PBEsol ΔSCF on r²SCAN+rVV10 geometries run on clean (100) surface of TiN, O atom (bonded to C, and to Ti of the surface) of intact adsorbed acetic acid, coverage 0.86 × 10¹⁴ cm⁻² (remark: its lab check passed, but had no case like this) finished: core-level O 1s binding energy (from the Fermi level, calibrated to one measured line) = 532.65 eV
r²SCAN ΔSCF on r²SCAN+rVV10 geometries run on Al2O3(0001) (α phase, clean surface), surface O atom (bonded to 3 Al, and to Zr of the adsorbate; 0.1 Å below the adsorbate-free surface's top heavy atom; one of 3 alike) beside intact adsorbed Zr(NMe2)4, coverage 0.73 × 10¹⁴ cm⁻² (remark: its lab check passed, but had no case like this) finished: core-level O 1s binding energy (from the vacuum level of the adsorbate-free surface, calibrated to one measured line) = 535.68 eV, core-level O 1s binding-energy shift (relative to the substrate's own line) = 0.34 eV, initial-state part of the O 1s shift (relative to the substrate's own line) = 0.42 eV, final-state (screening) part of the O 1s shift (relative to the substrate's own line) = -0.08 eV
LAK ΔSCF on r²SCAN geometries run on HfO2 (monoclinic, (010) orientation) between TiN(001) electrode layers, added O atom (bonded to 5 Ti at 2.12 to 2.22 Å; in the electrode's outer plane) at O on N's site (in the electrode's outer plane) in a stack (remark: atoms' shifts narrowly missed their lab check; one small model of the interface; the stack has a lower, rebuilt form; the oxide's binding energies are probably too high) finished: core-level O 1s binding energy (from the Fermi level, calibrated to one measured line) = 530.86 eV
LAK ΔSCF on r²SCAN geometries run on amorphous SiO2 sandwiched between TaN(001) electrodes with 4.0 additional O atoms/nm², O atom (bonded to 1 Si at 1.61 Å and 1 Ta at 2.02 Å with an angle of 132°; 2.1 Å into the amorphous SiO2 from the electrode's outer plane) in a stack (remark: atoms' shifts narrowly missed their lab check; one small model of the interface; the oxide's binding energies are probably too high) finished: core-level O 1s binding energy (from the Fermi level, calibrated to one measured line) = 531.04 eV
PBEsol ΔSCF on r²SCAN+rVV10 geometries run on bare β-Si3N4(0001), O atom (bonded to 2 Si of the surface) of reacted O3 (split into O (on Si) and O2 (on N and Si)), coverage 0.67 per nm² (remark: its lab check passed, but had no case like this; the surface is metastable, as it has a lower form; other products may be lower) finished: core-level O 1s binding energy (from the vacuum level of the adsorbate-free surface, calibrated to one measured line) = 537.31 eV
PBEsol ΔSCF on r²SCAN+rVV10 geometries run on adsorbate-free CoSi2(111) cut to expose an intact Si-Co-Si sandwich layer, O atom (bonded to H and C) of intact adsorbed acetic acid, coverage 0.91 × 10¹⁴ cm⁻² (remark: its lab check passed, but had no case like this; at best metastable, as a reacted form is lower) finished: core-level O 1s binding energy (from the Fermi level, calibrated to one measured line) = 533.38 eV
r²SCAN ΔSCF on r²SCAN+rVV10 geometries run on α-cristobalite SiO2 (101) with silanol number αOH = 4.9 nm⁻² (single silanols), O atom (in C3H9O3Si; bonded to O and C; accepting an H bond from O) of the adsorbed product of the step O-SiMe3* + O3 → O-SiMe2(OOOMe)* (earlier: SiMe3(NMe2) binds at O-H and loses NMe2 as HNMe2), coverage 0.61 × 10¹⁴ cm⁻² (remark: its lab check passed, but had no case like this; the product may have lower forms; less sure, as electrons probably drifted into a level that the hole pulls down) finished: core-level O 1s binding energy (from the vacuum level of the adsorbate-free surface, calibrated to one measured line) = 540.16 eV, core-level O 1s binding-energy shift (relative to the substrate's own line) = 2.19 eV, final-state (screening) part of the O 1s shift (relative to the substrate's own line) = -0.38 eV
PBEsol ΔSCF on r²SCAN+rVV10 geometries run on hydroxylated monoclinic HfO2(-111), with 2.3 terminal OH and 2.3 bridging OH per nm², surface O atom (bonded to 2 Hf, and to Hf of the adsorbate; 0.7 Å below the adsorbate-free surface's top heavy atom) beside the adsorbed product of the step O-H* + O-Hf(OMe)3* → (O)2Hf(OMe)2* + MeOH (earlier: Hf(OMe)4 monomer binds at O-H and loses OMe as MeOH), coverage 0.76 per nm² (remark: its lab check passed, but had no case like this; the product may have lower forms) finished: core-level O 1s binding energy (from the vacuum level of the adsorbate-free surface, calibrated to one measured line) = 535.36 eV, core-level O 1s binding-energy shift (relative to the substrate's own line) = 0.01 eV